Simulation summary

## hydroxylated (101) face of α-cristobalite SiO$_2$ with 4.9 OH nm⁻² present as single silanols, gain peak (mostly the O-H stretch of OH bonded to Si) in the infrared difference spectrum (after less before, reacting groups only, field normal to the surface, 20 cm-1 line width) of the step O-H* + RuCpEt(CO)2 → O-Ru(C5H5)(CO)2* + C2H6, cell area 1.6 nm²
r2SCAN+rVV10 results
remark: such values missed their lab check in r2SCAN+rVV10; the product may have lower forms
harmonic vibrational frequency: 3795 1/cm